{"formula": "CsHS2O7(0 1 0) surface", "sg": "P-1, no. 2", "case": "7.6 Å film", "xc": "HISS+SOC", "calculated Eg [eV]": 8.1}
{"formula": "Al2Ga2Mg(1 0 0) surface", "sg": "I4/mmm, no. 139", "case": "8.2 Å film", "xc": "PBEsol+D3", "work function Φ [eV]": 4.4}
{"formula": "GaZnBa(11-20) surface", "sg": "P63/mmc, no. 194", "case": "6.5 Å film", "xc": "r2SCAN+SOC", "work function Φ [eV]": 2.9}
{"formula": "BiIn4Te3", "sg": "I4/mmm, no. 139", "case": "neutral Te-on-Bi antisite defect (TeBi), 32-atom cell", "xc": "AM05", "density of electronic states g(E) within roughly 0.4 eV on either side of the Fermi level [states/eV per atom]": 0.387}
{"formula": "Cu2InBS4", "sg": "I-4", "case": "P substituting for S, 1 in 20", "xc": "PBEsol+D3(BJ)", "remark": "doubtful: the moment doesn't fit the electron count, so bands are partly filled on this k-mesh", "calculated largest energy gap near the Fermi level [eV]": 1.015, "calculated ε(lowest unoccupied) − ε(highest occupied) [eV]": 0.000}
{"formula": "SnCa4GeTe6", "sg": "C2/m, no. 12", "xc": "MACE-MPA-0 (machine-learned potential)", "Debye temperature from elastic constants [K]": 234.4}
{"formula": "InNiCoSb(1 0 0) surface", "sg": "P21, no. 4", "case": "14.6 Å film", "xc": "DFT (r2SCAN)", "work function Φ [eV]": 4.4}
{"formula": "H8N2ClF", "sg": "F-43m, no. 216", "xc": "HSE06+BSE", "binding energy E_bind of the lowest momentum-direct exciton [eV]": 1.052, "photon energy of the first optically allowed exciton resonance [eV]": 6.040, "real part of the complex refractive index at 589 nm with excitonic effects": 1.684}